Relaxed structures from a DFT study of an adatom of Au on free-standing monolayer WSi2N4

They can include metastable forms and reference structures, such as a clean host or a free molecule. Learned potentials proposed many of the starting structures, and made any amorphous part.

A slab (AuN144Si72W36, charge +2, net moment 1 μB), relaxed in r2SCAN+rVV10:
253
Lattice="17.354 0 0 -8.677 15.029 0 0 0 23" pbc="T T F"
N 1.447 0.835 6.97
N 4.339 0.835 6.972
N 7.231 0.835 6.972
N 10.123 0.835 6.972
N 13.015 0.835 6.969
N 15.908 0.835 6.969
N 0 3.34 6.969
N 2.893 3.34 6.972
N 5.785 3.34 6.973
N 8.677 3.34 6.973
N 11.569 3.34 6.972
N 14.461 3.34 6.969
N -1.446 5.845 6.97
N 1.447 5.845 6.972
N 4.339 5.845 6.973
N 7.231 5.845 6.973
N 10.123 5.845 6.973
N 13.015 5.845 6.972
N -2.892 8.35 6.972
N 0 8.35 6.972
N 2.893 8.349 6.972
N 5.785 8.349 6.973
N 8.677 8.349 6.973
N 11.569 8.349 6.972
N -4.339 10.854 6.972
N -1.446 10.854 6.971
N 1.446 10.854 6.972
N 4.339 10.854 6.972
N 7.231 10.854 6.972
N 10.123 10.854 6.972
N -5.784 13.359 6.97
N -2.892 13.359 6.972
N 0 13.359 6.972
N 2.892 13.359 6.97
N 5.785 13.359 6.969
N 8.677 13.359 6.97
Si 0.001 1.67 7.444
Si 2.893 1.67 7.448
Si 5.785 1.67 7.45
Si 8.677 1.67 7.45
Si 11.569 1.67 7.448
Si 14.461 1.67 7.444
Si -1.446 4.176 7.445
Si 1.447 4.175 7.448
Si 4.339 4.175 7.45
Si 10.123 4.175 7.45
Si 13.015 4.175 7.448
Si -2.892 6.68 7.449
Si 0 6.68 7.449
Si 2.893 6.68 7.45
Si 11.569 6.68 7.45
Si -4.339 9.184 7.449
Si -1.446 9.185 7.449
Si 1.446 9.184 7.449
Si 4.339 9.184 7.45
Si 7.231 9.184 7.45
Si 10.123 9.184 7.45
Si -5.784 11.689 7.449
Si -2.892 11.689 7.449
Si 0 11.689 7.449
Si 2.892 11.689 7.449
Si 5.785 11.689 7.448
Si 8.677 11.689 7.448
Si -7.23 14.194 7.445
Si -4.338 14.194 7.449
Si -1.446 14.194 7.449
Si 1.446 14.194 7.449
Si 4.338 14.194 7.445
Si 7.231 14.193 7.444
Si 7.231 4.175 7.45
Si 5.785 6.679 7.45
Si 8.677 6.679 7.45
N 0.001 1.67 9.188
N 2.891 1.671 9.192
N 5.784 1.671 9.193
N 8.678 1.671 9.193
N 11.571 1.671 9.192
N 14.461 1.671 9.188
N -1.446 4.175 9.188
N 1.447 4.173 9.192
N 4.338 4.175 9.193
N 7.231 4.175 9.193
N 10.124 4.174 9.193
N 13.015 4.173 9.192
N -2.893 6.679 9.191
N 0 6.679 9.191
N 2.893 6.679 9.193
N 5.785 6.679 9.193
N 8.677 6.679 9.193
N 11.569 6.679 9.193
N -4.339 9.184 9.192
N -1.446 9.184 9.191
N 1.447 9.184 9.192
N 4.339 9.184 9.193
N 7.231 9.185 9.193
N 10.122 9.184 9.193
N -5.785 11.69 9.191
N -2.893 11.689 9.191
N 0 11.689 9.192
N 2.893 11.689 9.191
N 5.787 11.69 9.192
N 8.675 11.69 9.192
N -7.231 14.194 9.189
N -4.339 14.195 9.191
N -1.446 14.195 9.192
N 1.447 14.195 9.191
N 4.338 14.194 9.189
N 7.231 14.193 9.188
W 0.001 -0.001 10.431
W 2.892 0 10.437
W 5.785 0 10.438
W 8.677 0 10.438
W 11.569 0 10.437
W 14.46 -0.001 10.431
W -1.446 2.506 10.431
W 1.447 2.505 10.439
W 4.338 2.505 10.439
W 7.231 2.505 10.439
W 10.123 2.505 10.439
W 13.015 2.505 10.439
W -2.892 5.01 10.437
W 0 5.01 10.437
W 2.893 5.009 10.44
W 5.785 5.01 10.44
W 8.677 5.01 10.44
W 11.569 5.009 10.439
W -4.339 7.514 10.438
W -1.446 7.514 10.438
W 1.446 7.514 10.438
W 4.339 7.514 10.439
W 7.231 7.514 10.44
W 10.123 7.514 10.439
W -5.785 10.019 10.438
W -2.893 10.019 10.438
W 0 10.019 10.438
W 2.893 10.019 10.438
W 5.785 10.019 10.439
W 8.677 10.019 10.439
W -7.231 12.524 10.437
W -4.339 12.524 10.438
W -1.446 12.524 10.438
W 1.446 12.524 10.438
W 4.339 12.524 10.437
W 7.231 12.524 10.44
N -0.016 1.661 11.687
N 2.89 1.669 11.688
N 5.784 1.67 11.686
N 8.677 1.67 11.686
N 11.571 1.669 11.688
N 14.478 1.661 11.687
N -1.446 4.172 11.684
N 1.444 4.174 11.688
N 4.338 4.174 11.687
N 7.231 4.175 11.687
N 10.124 4.174 11.687
N 13.018 4.174 11.688
N -2.892 6.679 11.685
N 0 6.679 11.685
N 2.892 6.679 11.686
N 5.785 6.68 11.687
N 8.677 6.68 11.687
N 11.57 6.679 11.686
N -4.339 9.184 11.685
N -1.446 9.184 11.685
N 1.446 9.184 11.685
N 4.339 9.185 11.686
N 7.231 9.185 11.687
N 10.123 9.185 11.686
N -5.785 11.69 11.686
N -2.893 11.689 11.685
N 0 11.689 11.685
N 2.893 11.69 11.686
N 5.785 11.692 11.688
N 8.677 11.692 11.688
N -7.234 14.196 11.684
N -4.34 14.195 11.686
N -1.446 14.194 11.685
N 1.447 14.195 11.686
N 4.341 14.196 11.684
N 7.231 14.213 11.687
Si 0.046 1.696 13.399
Si 2.906 1.673 13.424
Si 5.788 1.671 13.425
Si 8.674 1.671 13.425
Si 11.556 1.673 13.424
Si 14.416 1.697 13.4
Si -1.446 4.184 13.416
Si 1.455 4.185 13.424
Si 4.343 4.177 13.426
Si 7.231 4.176 13.426
Si 10.119 4.177 13.426
Si 13.006 4.185 13.424
Si -2.893 6.683 13.424
Si 0.001 6.683 13.424
Si 2.895 6.682 13.425
Si 5.785 6.679 13.426
Si 8.676 6.679 13.426
Si 11.567 6.682 13.425
Si -4.338 9.185 13.425
Si -1.446 9.186 13.424
Si 1.446 9.185 13.425
Si 4.337 9.181 13.425
Si 7.231 9.18 13.426
Si 10.124 9.181 13.425
Si -5.782 11.687 13.424
Si -2.891 11.689 13.424
Si -0.001 11.689 13.424
Si 2.889 11.687 13.424
Si 5.78 11.676 13.424
Si 8.681 11.676 13.424
Si 7.231 14.141 13.4
Si -7.223 14.19 13.416
Si -4.335 14.193 13.424
Si -1.446 14.193 13.425
Si 1.443 14.193 13.424
Si 4.331 14.19 13.416
N 1.45 0.835 13.913
N 4.342 0.834 13.91
N 7.231 0.834 13.908
N 10.12 0.834 13.91
N 13.011 0.834 13.913
N 15.908 0.835 13.944
N 0.001 3.343 13.913
N 2.893 3.341 13.911
N 5.785 3.34 13.909
N 8.677 3.34 13.909
N 11.568 3.34 13.911
N 14.46 3.343 13.913
N -1.446 5.845 13.908
N 1.447 5.848 13.91
N 4.339 5.845 13.909
N 7.231 5.845 13.909
N 10.123 5.845 13.909
N 13.015 5.848 13.91
N 2.891 8.35 13.908
N 5.784 8.349 13.909
N 8.678 8.349 13.909
N 11.57 8.35 13.908
N -2.892 8.35 13.907
N 0 8.35 13.907
N -4.338 10.854 13.907
N -1.446 10.854 13.907
N 1.445 10.854 13.907
N 4.336 10.852 13.91
N 7.231 10.853 13.911
N 10.126 10.852 13.91
N -5.785 13.359 13.908
N -2.892 13.358 13.907
N 0 13.358 13.907
N 2.892 13.359 13.908
N 5.782 13.356 13.913
N 8.679 13.356 13.913
Au 15.909 0.842 16.031

A slab (AuN144Si72W36, charge +1), relaxed in r2SCAN+rVV10:
253
Lattice="17.354 0 0 -8.677 15.029 0 0 0 23" pbc="T T F"
N 1.447 0.835 6.959
N 4.339 0.835 6.962
N 7.231 0.835 6.963
N 10.123 0.835 6.962
N 13.015 0.835 6.959
N 15.908 0.835 6.958
N 0 3.34 6.959
N 2.893 3.34 6.962
N 5.785 3.34 6.963
N 8.677 3.34 6.963
N 11.569 3.34 6.962
N 14.461 3.34 6.959
N -1.446 5.845 6.96
N 1.447 5.845 6.962
N 4.339 5.845 6.963
N 7.231 5.845 6.963
N 10.123 5.845 6.963
N 13.015 5.845 6.962
N -2.892 8.35 6.962
N 0 8.35 6.962
N 2.893 8.349 6.963
N 5.785 8.349 6.963
N 8.677 8.349 6.963
N 11.569 8.349 6.963
N -4.338 10.854 6.962
N -1.446 10.854 6.961
N 1.446 10.854 6.962
N 4.339 10.854 6.962
N 7.231 10.854 6.962
N 10.123 10.854 6.962
N -5.784 13.359 6.96
N -2.892 13.359 6.962
N 0 13.359 6.962
N 2.892 13.359 6.96
N 5.784 13.359 6.959
N 8.678 13.359 6.959
Si 0.001 1.67 7.441
Si 2.893 1.67 7.446
Si 5.785 1.67 7.448
Si 8.677 1.67 7.448
Si 11.569 1.67 7.446
Si 14.461 1.67 7.441
Si -1.446 4.176 7.442
Si 1.447 4.175 7.446
Si 4.339 4.175 7.448
Si 7.231 4.175 7.448
Si 10.123 4.175 7.448
Si 13.015 4.175 7.446
Si -2.892 6.68 7.447
Si 0 6.68 7.447
Si 2.893 6.68 7.448
Si 5.785 6.679 7.448
Si 8.677 6.679 7.448
Si 11.569 6.68 7.448
Si -4.338 9.184 7.448
Si -1.446 9.185 7.447
Si 1.446 9.184 7.448
Si 4.339 9.184 7.448
Si 7.231 9.184 7.448
Si 10.123 9.184 7.448
Si -5.784 11.689 7.447
Si -2.892 11.689 7.447
Si 0 11.689 7.447
Si 2.892 11.689 7.447
Si 5.785 11.689 7.446
Si 8.677 11.689 7.446
Si -7.23 14.194 7.443
Si -4.338 14.194 7.447
Si -1.446 14.194 7.448
Si 1.446 14.194 7.447
Si 4.338 14.194 7.443
Si 7.231 14.193 7.441
N 0.001 1.671 9.18
N 2.891 1.671 9.185
N 5.784 1.67 9.186
N 8.678 1.67 9.186
N 11.571 1.671 9.185
N 14.46 1.671 9.18
N -1.446 4.176 9.182
N 1.447 4.173 9.185
N 4.338 4.174 9.186
N 7.231 4.175 9.186
N 10.124 4.174 9.186
N 13.015 4.173 9.185
N -2.892 6.679 9.185
N 0 6.679 9.185
N 2.893 6.679 9.186
N 5.785 6.68 9.186
N 8.677 6.68 9.186
N 11.569 6.679 9.186
N -4.339 9.184 9.185
N -1.446 9.184 9.185
N 1.447 9.184 9.185
N 4.339 9.185 9.186
N 7.231 9.185 9.186
N 10.123 9.185 9.186
N -5.785 11.689 9.185
N -2.892 11.689 9.185
N 0 11.689 9.185
N 2.893 11.689 9.185
N 5.787 11.69 9.186
N 8.675 11.69 9.186
N -7.23 14.193 9.182
N -4.339 14.194 9.185
N -1.446 14.194 9.185
N 1.447 14.194 9.185
N 4.338 14.193 9.182
N 7.231 14.193 9.18
W 0.001 0 10.426
W 2.893 -0.001 10.433
W 5.785 0 10.435
W 8.677 0 10.435
W 11.569 -0.001 10.433
W 14.461 0 10.426
W -1.446 2.506 10.426
W 1.447 2.505 10.435
W 4.339 2.505 10.435
W 7.231 2.505 10.435
W 10.123 2.505 10.435
W 13.015 2.505 10.435
W -2.892 5.01 10.433
W 0 5.01 10.433
W 2.892 5.01 10.435
W 5.785 5.01 10.436
W 8.677 5.01 10.436
W 11.57 5.01 10.435
W -4.338 7.515 10.435
W -1.446 7.515 10.434
W 1.446 7.515 10.435
W 4.339 7.515 10.435
W 7.231 7.515 10.436
W 10.123 7.515 10.435
W -5.784 10.019 10.435
W -2.892 10.02 10.434
W 0 10.02 10.434
W 2.892 10.019 10.435
W 5.785 10.019 10.436
W 8.677 10.019 10.436
W -7.23 12.524 10.434
W -4.338 12.524 10.434
W -1.446 12.524 10.434
W 1.446 12.524 10.434
W 4.338 12.524 10.434
W 7.231 12.524 10.435
N -0.016 1.661 11.682
N 2.89 1.669 11.685
N 5.784 1.67 11.685
N 8.677 1.67 11.685
N 11.571 1.669 11.685
N 14.478 1.661 11.682
N -1.446 4.172 11.682
N 1.444 4.174 11.685
N 4.338 4.174 11.686
N 7.231 4.175 11.685
N 10.124 4.174 11.686
N 13.018 4.174 11.685
N -2.892 6.679 11.684
N 0 6.679 11.684
N 2.892 6.679 11.685
N 5.785 6.68 11.686
N 8.677 6.68 11.685
N 11.57 6.679 11.685
N -4.338 9.184 11.685
N -1.446 9.184 11.685
N 1.446 9.184 11.685
N 4.338 9.185 11.685
N 7.231 9.185 11.686
N 10.123 9.185 11.685
N -5.785 11.69 11.684
N -2.892 11.689 11.685
N 0 11.689 11.685
N 2.893 11.69 11.684
N 5.785 11.692 11.685
N 8.677 11.692 11.685
N -7.233 14.196 11.682
N -4.339 14.194 11.684
N -1.446 14.194 11.685
N 1.447 14.194 11.684
N 4.341 14.196 11.682
N 7.231 14.213 11.683
Si 0.043 1.695 13.396
Si 2.905 1.673 13.419
Si 5.788 1.671 13.42
Si 8.674 1.671 13.42
Si 11.557 1.673 13.419
Si 14.419 1.695 13.396
Si -1.446 4.183 13.412
Si 1.455 4.185 13.419
Si 4.343 4.177 13.421
Si 7.231 4.176 13.421
Si 10.119 4.177 13.421
Si 13.007 4.184 13.419
Si -2.893 6.683 13.419
Si 0.001 6.683 13.419
Si 2.895 6.682 13.42
Si 5.786 6.679 13.421
Si 8.676 6.679 13.421
Si 11.567 6.682 13.42
Si -4.338 9.185 13.42
Si -1.446 9.185 13.42
Si 1.446 9.185 13.42
Si 4.338 9.181 13.42
Si 7.231 9.18 13.421
Si 10.124 9.181 13.42
Si -5.782 11.687 13.419
Si -2.891 11.689 13.42
Si -0.001 11.689 13.42
Si 2.89 11.687 13.419
Si 5.781 11.677 13.419
Si 8.681 11.677 13.419
Si 7.231 14.144 13.396
Si -7.224 14.19 13.412
Si -4.335 14.193 13.419
Si -1.446 14.194 13.42
Si 1.443 14.193 13.419
Si 4.332 14.19 13.412
N 1.45 0.835 13.912
N 4.341 0.834 13.911
N 7.231 0.834 13.91
N 10.121 0.834 13.911
N 13.012 0.835 13.912
N 15.908 0.836 13.93
N 0.002 3.344 13.912
N 2.894 3.341 13.911
N 5.785 3.34 13.911
N 8.677 3.34 13.911
N 11.568 3.341 13.911
N 14.46 3.343 13.912
N -1.446 5.844 13.91
N 1.447 5.847 13.911
N 4.339 5.845 13.911
N 7.231 5.845 13.911
N 10.123 5.845 13.911
N 13.015 5.847 13.911
N -2.892 8.35 13.91
N 0 8.35 13.91
N 2.892 8.35 13.91
N 5.784 8.349 13.911
N 8.678 8.349 13.911
N 11.57 8.35 13.91
N -4.338 10.854 13.91
N -1.446 10.854 13.91
N 1.446 10.854 13.91
N 4.337 10.852 13.911
N 7.231 10.853 13.911
N 10.125 10.852 13.911
N -5.785 13.359 13.909
N -2.892 13.359 13.91
N 0 13.359 13.91
N 2.893 13.359 13.91
N 5.783 13.356 13.913
N 8.679 13.356 13.912
Au 15.909 0.845 16.042

A slab (AuN144Si72W36, charge +1), relaxed in r2SCAN+rVV10:
253
Lattice="17.354 0 0 -8.677 15.029 0 0 0 23" pbc="T T F"
N 1.448 0.835 6.606
N 4.338 0.836 6.607
N 7.231 0.836 6.607
N 10.121 0.835 6.606
N 13.009 0.831 6.585
N 15.914 0.831 6.585
N -0.001 3.339 6.608
N 2.891 3.34 6.61
N 5.785 3.341 6.608
N 8.678 3.34 6.61
N 11.57 3.339 6.608
N 14.462 3.347 6.585
N -1.446 5.846 6.606
N 1.446 5.844 6.61
N 4.338 5.845 6.608
N 7.231 5.845 6.608
N 10.123 5.844 6.61
N 13.015 5.846 6.606
N 0.001 8.349 6.607
N 2.893 8.349 6.608
N 5.785 8.349 6.608
N 8.676 8.349 6.608
N 11.569 8.349 6.607
N -2.892 8.351 6.604
N -4.339 10.854 6.603
N -1.446 10.854 6.603
N 1.447 10.854 6.607
N 4.339 10.855 6.61
N 7.23 10.855 6.61
N 10.122 10.854 6.607
N -5.784 13.359 6.604
N -2.892 13.359 6.603
N -0.001 13.359 6.604
N 2.891 13.358 6.607
N 5.785 13.36 6.608
N 8.678 13.358 6.607
Si 14.462 1.67 7.05
Si -0.001 1.668 7.09
Si 2.892 1.67 7.093
Si 5.785 1.67 7.092
Si 8.677 1.67 7.093
Si 11.57 1.668 7.09
Si -1.448 4.175 7.089
Si 1.445 4.174 7.095
Si 4.338 4.175 7.094
Si 7.231 4.175 7.094
Si 10.125 4.174 7.095
Si 13.017 4.175 7.089
Si -2.892 6.681 7.09
Si 0 6.68 7.093
Si 2.893 6.679 7.094
Si 5.785 6.68 7.093
Si 8.677 6.679 7.094
Si 11.569 6.68 7.093
Si -4.339 9.185 7.09
Si -1.446 9.185 7.09
Si 1.447 9.184 7.092
Si 4.339 9.184 7.094
Si 7.23 9.184 7.094
Si 10.123 9.184 7.092
Si -5.784 11.689 7.09
Si -2.892 11.689 7.089
Si -0.001 11.689 7.09
Si 2.892 11.689 7.093
Si 5.785 11.691 7.095
Si 8.677 11.689 7.093
Si -7.229 14.193 7.09
Si -4.338 14.194 7.09
Si -1.447 14.194 7.09
Si 1.445 14.193 7.09
Si 4.337 14.195 7.09
Si 7.232 14.195 7.09
N 0.003 1.665 8.83
N 2.893 1.669 8.832
N 5.785 1.67 8.83
N 8.677 1.669 8.832
N 11.566 1.665 8.83
N 14.462 1.67 8.777
N -1.449 4.18 8.83
N 1.442 4.173 8.834
N 4.338 4.175 8.832
N 7.232 4.175 8.832
N 10.127 4.173 8.834
N 13.018 4.18 8.83
N -2.892 6.685 8.828
N -0.001 6.68 8.832
N 2.892 6.679 8.832
N 5.785 6.68 8.832
N 8.677 6.679 8.832
N 11.57 6.68 8.832
N -4.338 9.187 8.828
N -1.446 9.187 8.828
N 1.446 9.185 8.83
N 4.339 9.185 8.832
N 7.23 9.185 8.832
N 10.123 9.185 8.83
N -5.783 11.688 8.828
N -2.892 11.689 8.827
N -0.002 11.688 8.828
N 2.891 11.689 8.832
N 5.785 11.694 8.834
N 8.678 11.689 8.832
N -7.226 14.191 8.828
N -4.337 14.193 8.828
N -1.448 14.193 8.828
N 1.441 14.191 8.828
N 4.332 14.194 8.83
N 7.237 14.194 8.83
W 14.462 0.024 10.067
W 1.445 2.498 10.078
W 4.34 2.504 10.077
W 7.229 2.504 10.077
W 10.124 2.498 10.078
W 13.036 2.493 10.067
W 15.887 2.493 10.067
W -2.892 5.018 10.074
W -0.007 5.012 10.078
W 2.888 5.007 10.079
W 5.785 5.009 10.079
W 8.681 5.007 10.079
W 11.576 5.012 10.078
W -4.338 7.518 10.076
W -1.447 7.518 10.076
W 1.446 7.516 10.077
W 4.338 7.515 10.079
W 7.231 7.515 10.079
W 10.123 7.516 10.077
W -5.783 10.02 10.076
W -2.892 10.021 10.076
W -0.002 10.02 10.076
W 2.891 10.018 10.077
W 5.785 10.024 10.079
W 8.678 10.018 10.077
W -7.227 12.523 10.076
W -4.337 12.523 10.076
W -1.448 12.523 10.076
W 1.443 12.522 10.076
W 4.333 12.529 10.078
W 7.236 12.529 10.078
W -8.67 15.025 10.074
W -5.782 15.027 10.076
W -2.892 15.027 10.076
W -0.003 15.027 10.076
W 2.885 15.025 10.074
N 14.462 1.67 11.2
N -0.011 1.662 11.32
N 2.893 1.668 11.32
N 5.785 1.669 11.325
N 8.676 1.668 11.32
N 11.58 1.661 11.32
N -1.459 4.169 11.319
N 1.439 4.171 11.324
N 4.337 4.174 11.326
N 7.232 4.174 11.326
N 10.13 4.171 11.324
N 13.028 4.169 11.319
N -2.892 6.685 11.32
N -0.001 6.682 11.32
N 2.891 6.679 11.326
N 5.785 6.68 11.326
N 8.678 6.679 11.326
N 11.57 6.682 11.32
N -4.338 9.186 11.324
N -1.447 9.186 11.324
N 1.445 9.185 11.325
N 4.338 9.186 11.326
N 7.231 9.186 11.326
N 10.124 9.185 11.324
N -5.783 11.689 11.324
N -2.892 11.689 11.324
N -0.002 11.689 11.324
N 2.89 11.689 11.32
N 5.785 11.697 11.324
N 8.679 11.689 11.32
N -7.226 14.191 11.32
N -4.337 14.193 11.324
N -1.448 14.193 11.324
N 1.441 14.191 11.32
N 4.337 14.208 11.32
N 7.232 14.208 11.319
Si -0.032 1.669 13.06
Si 2.885 1.669 13.06
Si 5.785 1.67 13.063
Si 8.684 1.669 13.06
Si 11.601 1.669 13.06
Si -1.463 4.148 13.06
Si 13.032 4.148 13.06
Si 1.438 4.17 13.064
Si 4.336 4.174 13.064
Si 7.233 4.174 13.064
Si 10.131 4.17 13.064
Si -2.892 6.672 13.061
Si -0.005 6.674 13.06
Si 2.89 6.678 13.064
Si 5.785 6.68 13.065
Si 8.679 6.678 13.064
Si 11.574 6.674 13.06
Si -4.338 9.183 13.063
Si -1.447 9.183 13.063
Si 1.446 9.185 13.063
Si 4.339 9.187 13.064
Si 7.23 9.187 13.064
Si 10.123 9.185 13.063
Si -5.786 11.691 13.063
Si -2.892 11.689 13.063
Si 0.001 11.691 13.063
Si 2.895 11.696 13.06
Si 5.785 11.698 13.064
Si 8.674 11.696 13.06
Si -7.237 14.198 13.061
Si -4.34 14.195 13.063
Si -1.444 14.195 13.063
Si 1.452 14.198 13.061
Si 4.353 14.222 13.061
Si 7.216 14.222 13.06
N 1.436 0.839 13.534
N 4.335 0.836 13.546
N 7.234 0.836 13.546
N 10.133 0.839 13.534
N -0.008 3.336 13.549
N 2.888 3.339 13.546
N 5.785 3.34 13.548
N 8.681 3.339 13.546
N 11.576 3.336 13.549
N -1.447 5.834 13.534
N 1.444 5.842 13.546
N 4.338 5.844 13.55
N 7.231 5.844 13.55
N 10.126 5.842 13.546
N 13.016 5.834 13.534
N -2.892 8.346 13.547
N 0 8.346 13.546
N 2.892 8.349 13.548
N 8.677 8.349 13.548
N 11.57 8.346 13.546
N 5.785 8.35 13.55
N -4.339 10.854 13.548
N -1.446 10.854 13.548
N 1.449 10.856 13.546
N 4.34 10.858 13.546
N 7.229 10.858 13.546
N 10.12 10.856 13.546
N -5.788 13.361 13.547
N -2.892 13.36 13.548
N 0.003 13.361 13.547
N 2.901 13.365 13.534
N 5.785 13.368 13.549
N 8.668 13.366 13.534
N 13.013 0.834 13.605
N 15.91 0.833 13.604
N 14.461 3.343 13.604
Si 14.462 1.67 14.176
Au 14.465 1.675 16.415

A slab (AuN144Si72W36, net moment 1 μB), relaxed in r2SCAN+rVV10:
253
Lattice="17.354 0 0 -8.677 15.029 0 0 0 23" pbc="T T F"
N 1.448 0.834 6.612
N 4.338 0.835 6.612
N 7.23 0.835 6.612
N 10.121 0.834 6.612
N 13.01 0.832 6.593
N 15.913 0.832 6.593
N -0.001 3.339 6.613
N 2.892 3.34 6.615
N 5.784 3.34 6.614
N 8.677 3.34 6.615
N 11.57 3.339 6.613
N 14.461 3.346 6.593
N -1.446 5.846 6.611
N 1.446 5.844 6.615
N 4.338 5.845 6.614
N 7.231 5.845 6.613
N 10.123 5.844 6.615
N 13.015 5.846 6.611
N 0 8.349 6.612
N 2.893 8.349 6.614
N 5.784 8.349 6.614
N 8.676 8.349 6.614
N 11.569 8.349 6.612
N -2.893 8.35 6.61
N -4.339 10.854 6.61
N -1.446 10.854 6.61
N 1.446 10.854 6.612
N 4.339 10.855 6.615
N 7.23 10.855 6.615
N 10.123 10.854 6.612
N -5.784 13.359 6.61
N -2.893 13.359 6.61
N -0.001 13.359 6.61
N 2.891 13.358 6.612
N 5.784 13.36 6.613
N 8.678 13.358 6.612
Si -0.001 1.668 7.105
Si 2.892 1.67 7.106
Si 5.784 1.67 7.105
Si 8.677 1.67 7.106
Si 11.57 1.668 7.105
Si 14.461 1.67 7.069
Si -1.448 4.175 7.105
Si 1.444 4.174 7.108
Si 4.338 4.175 7.106
Si 7.231 4.175 7.106
Si 10.125 4.174 7.108
Si 13.017 4.175 7.104
Si -2.893 6.68 7.103
Si -0.001 6.679 7.106
Si 2.892 6.679 7.106
Si 5.784 6.68 7.106
Si 8.677 6.679 7.106
Si 11.57 6.679 7.106
Si -4.339 9.185 7.103
Si -1.446 9.185 7.103
Si 1.446 9.184 7.105
Si 4.339 9.185 7.106
Si 7.23 9.185 7.106
Si 10.123 9.184 7.105
Si -5.785 11.689 7.103
Si -2.893 11.689 7.103
Si 0 11.689 7.103
Si 2.892 11.69 7.106
Si 5.784 11.691 7.108
Si 8.677 11.69 7.106
Si -7.23 14.194 7.104
Si -4.339 14.194 7.103
Si -1.447 14.194 7.103
Si 1.445 14.194 7.104
Si 4.337 14.195 7.105
Si 7.232 14.195 7.105
N 0.002 1.665 8.839
N 2.892 1.669 8.841
N 5.784 1.67 8.839
N 8.677 1.669 8.841
N 11.567 1.665 8.839
N 14.462 1.67 8.793
N -1.449 4.179 8.839
N 1.443 4.173 8.843
N 4.338 4.175 8.841
N 7.231 4.175 8.841
N 10.126 4.173 8.843
N 13.018 4.179 8.839
N -2.892 6.684 8.838
N -0.001 6.68 8.84
N 2.892 6.679 8.841
N 5.784 6.68 8.841
N 8.677 6.679 8.841
N 11.57 6.68 8.841
N -4.339 9.186 8.838
N -1.446 9.186 8.838
N 1.446 9.184 8.839
N 4.339 9.185 8.841
N 7.23 9.185 8.841
N 10.123 9.184 8.839
N -5.783 11.688 8.838
N -2.893 11.689 8.837
N -0.002 11.688 8.838
N 2.892 11.689 8.841
N 5.784 11.692 8.843
N 8.677 11.689 8.841
N -7.227 14.192 8.838
N -4.337 14.193 8.838
N -1.448 14.193 8.838
N 1.442 14.192 8.838
N 4.333 14.194 8.839
N 7.236 14.194 8.839
W 2.894 -0.001 10.088
W 5.784 -0.001 10.088
W 8.675 -0.001 10.088
W 14.461 0.024 10.081
W 1.444 2.5 10.09
W 4.339 2.504 10.089
W 7.23 2.504 10.089
W 10.125 2.5 10.09
W 13.036 2.493 10.081
W 15.887 2.493 10.081
W -2.892 5.014 10.087
W -0.005 5.01 10.09
W 2.889 5.008 10.091
W 5.784 5.009 10.09
W 8.68 5.008 10.09
W 11.574 5.01 10.09
W -4.338 7.517 10.088
W -1.447 7.517 10.088
W 1.446 7.515 10.089
W 4.338 7.515 10.09
W 7.231 7.515 10.09
W 10.123 7.515 10.089
W -5.784 10.02 10.088
W -2.893 10.02 10.088
W -0.001 10.02 10.088
W 2.892 10.019 10.089
W 5.784 10.023 10.091
W 8.677 10.019 10.089
W -7.229 12.523 10.088
W -4.338 12.524 10.088
W -1.447 12.524 10.088
W 1.444 12.523 10.088
W 4.335 12.528 10.09
W 7.233 12.528 10.09
W -8.673 15.027 10.087
W 2.888 15.027 10.087
N 14.461 1.67 11.232
N -0.012 1.663 11.337
N 2.893 1.669 11.335
N 5.785 1.669 11.338
N 8.676 1.669 11.336
N 11.581 1.663 11.337
N -1.458 4.168 11.337
N 1.441 4.172 11.339
N 4.337 4.174 11.339
N 7.232 4.174 11.339
N 10.128 4.172 11.339
N 13.027 4.168 11.337
N -2.892 6.684 11.335
N -0.001 6.681 11.336
N 2.891 6.679 11.339
N 5.784 6.68 11.34
N 8.678 6.679 11.339
N 11.57 6.681 11.336
N -4.338 9.186 11.338
N -1.447 9.186 11.338
N 1.445 9.185 11.338
N 4.338 9.186 11.339
N 7.231 9.186 11.339
N 10.123 9.185 11.338
N -5.784 11.689 11.338
N -2.893 11.689 11.338
N -0.002 11.689 11.338
N 2.891 11.689 11.336
N 5.784 11.695 11.339
N 8.678 11.689 11.336
N -7.227 14.192 11.335
N -4.338 14.193 11.338
N -1.447 14.193 11.338
N 1.442 14.192 11.335
N 4.338 14.208 11.337
N 7.231 14.208 11.337
Si -0.029 1.67 13.071
Si 2.885 1.669 13.071
Si 5.784 1.669 13.073
Si 8.684 1.669 13.071
Si 11.598 1.67 13.071
Si -1.461 4.151 13.071
Si 1.438 4.171 13.075
Si 4.336 4.174 13.074
Si 7.233 4.174 13.074
Si 10.131 4.171 13.075
Si 13.03 4.151 13.071
Si -2.892 6.673 13.072
Si -0.005 6.674 13.071
Si 2.89 6.678 13.074
Si 5.785 6.68 13.075
Si 8.679 6.678 13.074
Si 11.574 6.674 13.071
Si -4.338 9.183 13.073
Si -1.447 9.183 13.073
Si 1.446 9.185 13.073
Si 4.338 9.187 13.074
Si 7.231 9.187 13.074
Si 10.123 9.185 13.073
Si -5.786 11.691 13.073
Si -2.893 11.689 13.073
Si 0.001 11.691 13.073
Si 2.895 11.696 13.071
Si 5.785 11.698 13.075
Si 8.674 11.696 13.071
Si -7.237 14.198 13.072
Si -4.341 14.195 13.073
Si -1.444 14.195 13.073
Si 1.452 14.198 13.072
Si 4.352 14.219 13.071
Si 7.217 14.219 13.071
N 1.438 0.839 13.554
N 4.336 0.836 13.563
N 7.233 0.836 13.563
N 10.131 0.839 13.554
N 13.007 0.83 13.626
N 15.916 0.83 13.625
N -0.007 3.337 13.567
N 2.889 3.339 13.564
N 5.784 3.34 13.565
N 8.68 3.339 13.564
N 11.576 3.336 13.567
N 14.462 3.35 13.625
N -1.447 5.836 13.554
N 1.444 5.842 13.564
N 4.338 5.844 13.566
N 7.231 5.844 13.566
N 10.125 5.842 13.564
N 13.016 5.836 13.554
N -2.893 8.346 13.564
N 0 8.347 13.563
N 2.892 8.349 13.565
N 8.677 8.349 13.565
N 11.569 8.347 13.563
N 5.785 8.35 13.566
N -4.339 10.854 13.564
N -1.446 10.854 13.564
N 1.448 10.856 13.563
N 4.339 10.857 13.564
N 7.23 10.857 13.564
N 10.121 10.856 13.563
N -5.788 13.361 13.564
N -2.893 13.36 13.564
N 0.003 13.361 13.564
N 2.9 13.364 13.554
N 5.785 13.367 13.568
N 8.67 13.364 13.554
Si 14.462 1.671 14.153
Au 14.469 1.674 16.407
